First-principles data

bare W(110) slab, reaction Y(MeCp)3 → C18H20Y* + H* (by C-H scission; Y(MeCp)3 = tris(methylcyclopentadienyl)yttrium), 1.13 nm² cell, gas at 10 Pa; transition-state theory on r²SCAN+rVV10 (remark: this method missed its lab check on sticking probabilities; crowded by its periodic images; the adsorbed molecule has a nearly broken bond); log10 of the site-normalized net reaction rate in s⁻¹ at 150 °C, with competing channels neglected 4.2; log10 of the site-normalized net reaction rate in s⁻¹ at 250 °C, with competing channels neglected 4.1; log10 of the site-normalized net reaction rate in s⁻¹ at 350 °C, with competing channels neglected 4.1; log10 of the site-normalized net reaction rate in s⁻¹ at 450 °C, with competing channels neglected 4.0
bare Ru(0001), reaction [C6H12BO2]* + Ru(tmm)(CO)3 → [C6H12BO2]Ru(tmm)(CO)2* + CO (Ru(tmm)(CO)3 = tricarbonyl(trimethylenemethane)ruthenium) at a full inhibitor layer of pinacolborane (bound by HBpin → BC6H12O2* + ½ H2; 2.5 per nm²), 1.57 nm² cell, gas at 10 Pa; transition-state theory on optB88-vdW//r²SCAN+rVV10 (remark: not checked against measurements; a structure isn't fully relaxed; from a constrained structure, not a true saddle; the final products' energy is unknown; with estimated vibrations); log10 of the site-normalized net reaction rate in s⁻¹ at 150 °C, with competing channels neglected -33.7; log10 of the site-normalized net reaction rate in s⁻¹ at 250 °C, with competing channels neglected -27.5; log10 of the site-normalized net reaction rate in s⁻¹ at 350 °C, with competing channels neglected -23.3
2×1 reconstruction of the Si<sub>0.5</sub>Ge<sub>0.5</sub> (100) surface terminated with one hydrogen per dimerized atom, reaction Ge-H* + SiCl4 → Ge-SiCl3* + HCl, 1.22 nm² cell, gas at 10 Pa; transition-state theory on r²SCAN+rVV10 (remark: this method missed its lab check on sticking probabilities; one random arrangement of the alloy; other bonds change too; with estimated vibrations); log10 of the site-normalized net reaction rate in s⁻¹ at 150 °C, with competing channels neglected -18.4; log10 of the site-normalized net reaction rate in s⁻¹ at 250 °C, with competing channels neglected -14.8; log10 of the site-normalized net reaction rate in s⁻¹ at 350 °C, with competing channels neglected -12.3; log10 of the site-normalized net reaction rate in s⁻¹ at 450 °C, with competing channels neglected -10.5
amorphous Al<sub>2</sub>O<sub>3</sub> with 7.2×10¹⁴ OH/cm², reaction C5H7O2* + H2O → Hacac + OH* at a full inhibitor layer of acetylacetone (enol) (bound by Hacac + OH* → C5H7O2* + H2O; 3.6 per nm²), 1.11 nm² cell, gas at 10 Pa; transition-state theory on optB88-vdW//r²SCAN+rVV10 (remark: r2SCAN+rVV10 missed its lab check on layers' densities and losses; one patch of a glass that a learned potential made; the loss may only thin the layer; the slab has a lower form; the top comes before the co-reactant splits); log10 of the site-normalized net reaction rate in s⁻¹ at 150 °C, with competing channels neglected -4.5; log10 of the site-normalized net reaction rate in s⁻¹ at 250 °C, with competing channels neglected -3.3; log10 of the site-normalized net reaction rate in s⁻¹ at 350 °C, with competing channels neglected -2.5; log10 of the site-normalized net reaction rate in s⁻¹ at 450 °C, with competing channels neglected -1.9
amorphous HfO<sub>2</sub> with 6.7×10¹⁴ OH/cm², reaction [C6H5N]H* + Hf(NEtMe)4 → [C6H5N]Hf(NEtMe)3* + HNEtMe (Hf(NEtMe)4 = tetrakis(ethylmethylamido)hafnium) at a full inhibitor layer of aniline (bound by aniline + OH* → C6H6N* + H2O; 4.2 per nm²), less one molecule per cell,, 1.19 nm² cell, gas at 10 Pa; transition-state theory on rev-vdW-DF2//r²SCAN+rVV10 (remark: not checked against measurements; crowded by its periodic images; one patch of a glass that a learned potential made; with estimated vibrations); log10 of the site-normalized net reaction rate in s⁻¹ at 150 °C, with competing channels neglected -7.8; log10 of the site-normalized net reaction rate in s⁻¹ at 250 °C, with competing channels neglected -7.0; log10 of the site-normalized net reaction rate in s⁻¹ at 350 °C, with competing channels neglected -6.4
bare Cu(111), reaction C2H2N3* + H2O → triazole + OH* at a full inhibitor layer of 1,2,4-triazole (bound by triazole → C2H2N3* + ½ H2; 5.4 per nm²), 1.48 nm² cell, gas at 10 Pa; transition-state theory on rev-vdW-DF2//r²SCAN+rVV10 (remark: r2SCAN+rVV10 missed its lab check on layers' densities and losses; an upper limit; from a constrained structure, not a true saddle; includes a rearrangement of the surface; other bonds change too; the loss may only thin the layer; with estimated vibrations); log10 of the site-normalized net reaction rate in s⁻¹ at 150 °C, with competing channels neglected 0.8; log10 of the site-normalized net reaction rate in s⁻¹ at 250 °C, with competing channels neglected 1.5; log10 of the site-normalized net reaction rate in s⁻¹ at 350 °C, with competing channels neglected 1.8; log10 of the site-normalized net reaction rate in s⁻¹ at 450 °C, with competing channels neglected 2.1
clean TiN (100) facet, reaction C2H5S* → C2H5* + S* at a full inhibitor layer of diethyl disulfide (bound by Et2S2 → 2 C2H5S*; 2.8 per nm²), 1.78 nm² cell; transition-state theory on r²SCAN+rVV10 (remark: this method missed its lab check on layers' densities and losses; a lower path may exist; the loss may only thin the layer; the product can fall back, so it assumes a further step that takes 1 s; the products may lie far above their lowest places; with estimated vibrations); log10 of the site-normalized net reaction rate in s⁻¹ at 150 °C, with competing channels neglected -14.4; log10 of the site-normalized net reaction rate in s⁻¹ at 250 °C, with competing channels neglected -11.7; log10 of the site-normalized net reaction rate in s⁻¹ at 350 °C, with competing channels neglected -9.8; log10 of the site-normalized net reaction rate in s⁻¹ at 450 °C, with competing channels neglected -8.5
amorphous SiO<sub>2</sub> with 4.1×10¹⁴ OH/cm², reaction [C4H12NSi]* + Mo(MeCp)(CO)2(NO) → [C4H12NSi]Mo(MeCp)(CO)(NO)* + CO (Mo(MeCp)(CO)2(NO) = dicarbonyl(methylcyclopentadienyl)(nitrosyl)molybdenum) at a full inhibitor layer of bis(dimethylamino)dimethylsilane (bound by SiMe2(NMe2)2 + H* → SiC4H12N* + C2H7N; 2.1 per nm²), less one molecule per cell,, 1.45 nm² cell, gas at 10 Pa; transition-state theory on ωB97M-V//r²SCAN+rVV10 (remark: not checked against measurements; an unconfirmed saddle; one patch of a glass that a learned potential made; the reference layer relaxed to a lower form; the slab has a lower form; with estimated vibrations); log10 of the site-normalized net reaction rate in s⁻¹ at 150 °C, with competing channels neglected -18.1; log10 of the site-normalized net reaction rate in s⁻¹ at 250 °C, with competing channels neglected -15.0; log10 of the site-normalized net reaction rate in s⁻¹ at 350 °C, with competing channels neglected -12.9
bare CoSi2(111), ending in a Si-Co-Si trilayer, reaction MoO2Cl2 → MoO2Cl* + Cl* at a full inhibitor layer of butanethiol (bound by BuSH → C4H9S* + H*; 3.6 per nm²), less one molecule per cell,, 1.10 nm² cell, gas at 10 Pa; transition-state theory on r²SCAN+rVV10 (remark: not checked against measurements; the product can fall back, so it assumes a further step that takes 1 s; with estimated vibrations); log10 of the site-normalized net reaction rate in s⁻¹ at 250 °C, with competing channels neglected -1.5; log10 of the site-normalized net reaction rate in s⁻¹ at 400 °C, with competing channels neglected -1.1; log10 of the site-normalized net reaction rate in s⁻¹ at 550 °C, with competing channels neglected -1.6
bare Mo(110) slab, reaction MoO2Cl2 → MoOCl2* + O* at a full inhibitor layer of CF3C2H4SH (bound by CF3C2H4SH → C3H4SF3* + ½ H2; 5.9 per nm²), 1.54 nm² cell, gas at 10 Pa; transition-state theory on rev-vdW-DF2//r²SCAN+rVV10 (remark: not checked against measurements; from a constrained structure, not a true saddle; its electronic state is in doubt; the final products' energy is unknown; the top may be a constrained point on the way into the layer; with estimated vibrations); log10 of the site-normalized net reaction rate in s⁻¹ at 250 °C, with competing channels neglected -39.9; log10 of the site-normalized net reaction rate in s⁻¹ at 400 °C, with competing channels neglected -31.2; log10 of the site-normalized net reaction rate in s⁻¹ at 550 °C, with competing channels neglected -25.6
NH<sub>2</sub>- and H-passivated Si(100)-(2×1) with one of each on every dimer and the NH<sub>2</sub> groups lined up on a single side of the row, reaction Si-H* + MoCl5 → Si-Cl* + MoHCl4 at a full inhibitor layer of butanethiol (bound by BuSH + NH2* → C4H9S* + NH3; 3.4 per nm²), 1.18 nm² cell, gas at 10 Pa; transition-state theory on optB88-vdW//r²SCAN+rVV10 (remark: not checked against measurements; from a constrained structure, not a true saddle; the true top may be higher; with estimated vibrations); log10 of the site-normalized net reaction rate in s⁻¹ at 250 °C, with competing channels neglected 0.2; log10 of the site-normalized net reaction rate in s⁻¹ at 400 °C, with competing channels neglected -0.3; log10 of the site-normalized net reaction rate in s⁻¹ at 550 °C, with competing channels neglected -0.6
amorphous Ta2O5 with 4.7 OH per nm², reaction O-H* + Ru(PhEt)(Et-chd) → O-Ru(Et-chd)(PhEt·H)* (Ru(PhEt)(Et-chd) = (1-ethyl-1,4-cyclohexadiene)(ethylbenzene)ruthenium), 1.27 nm² cell, gas at 10 Pa; transition-state theory on r²SCAN+rVV10 (remark: this method missed its lab check on sticking probabilities; a lower path may exist; one patch of a glass that a learned potential made; the path runs on past a lower product; the product can fall back, so it assumes a further step that takes 1 s; the slab has a lower form; with estimated vibrations); log10 of the site-normalized net reaction rate in s⁻¹ at 150 °C, with competing channels neglected -8.7; log10 of the site-normalized net reaction rate in s⁻¹ at 250 °C, with competing channels neglected -8.9; log10 of the site-normalized net reaction rate in s⁻¹ at 350 °C, with competing channels neglected -10.1; log10 of the site-normalized net reaction rate in s⁻¹ at 450 °C, with competing channels neglected -11.0
amorphous Si3N4 with 4.3 NH2 and 4.3 NH per nm², reaction N-H* + NiCp2 → N-Ni(C5H5)* + CpH (NiCp2 = bis(cyclopentadienyl)nickel), 1.16 nm² cell, gas at 10 Pa; transition-state theory on ωB97M-V//r²SCAN+rVV10 (remark: r2SCAN+rVV10 missed its lab check on sticking probabilities; a lower path may exist; a spin crossing wasn't calculated; its edge-sharing tetrahedra may be unusually reactive; one patch of a glass that a learned potential made; the slab has a lower form); log10 of the site-normalized net reaction rate in s⁻¹ at 150 °C, with competing channels neglected -16.1; log10 of the site-normalized net reaction rate in s⁻¹ at 250 °C, with competing channels neglected -13.5; log10 of the site-normalized net reaction rate in s⁻¹ at 350 °C, with competing channels neglected -11.7; log10 of the site-normalized net reaction rate in s⁻¹ at 450 °C, with competing channels neglected -10.3
clean p(2×2)-reconstructed Ge(100) surface with asymmetric dimers, reaction Si3H8 → SiH(SiH3)2* + H*, 1.28 nm² cell, gas at 10 Pa; transition-state theory on optB88-vdW//r²SCAN+rVV10 (remark: r2SCAN+rVV10 missed its lab check on sticking probabilities; a lower path may exist); log10 of the site-normalized net reaction rate in s⁻¹ at 150 °C, with competing channels neglected 0.4; log10 of the site-normalized net reaction rate in s⁻¹ at 250 °C, with competing channels neglected 0.2; log10 of the site-normalized net reaction rate in s⁻¹ at 350 °C, with competing channels neglected -0.1; log10 of the site-normalized net reaction rate in s⁻¹ at 450 °C, with competing channels neglected -1.5
Cu2O(100) with 5.6 bridging OH per nm² (a model of copper's native oxide), carrying the product of CoCp(CO)2 → C7H4CoO2* + H* (by C-H scission), reaction Co(CO)2(C5H4)* + H2 → Co(CO)(C5H4)(H2)* + CO (with the co-reactant's H-H bond parted), 1.43 nm² cell, gas at 10 Pa; transition-state theory on optB88-vdW//r²SCAN+rVV10 (remark: not checked against measurements; a higher saddle may lie on the way; a spin crossing wasn't calculated; an approximate top, which may be no true saddle; its electronic state is in doubt; the precursor's own reaction is doubtful; with estimated vibrations); log10 of the site-normalized net reaction rate in s⁻¹ at 150 °C, with competing channels neglected -20.9; log10 of the site-normalized net reaction rate in s⁻¹ at 250 °C, with competing channels neglected -16.1; log10 of the site-normalized net reaction rate in s⁻¹ at 350 °C, with competing channels neglected -12.9; log10 of the site-normalized net reaction rate in s⁻¹ at 450 °C, with competing channels neglected -10.6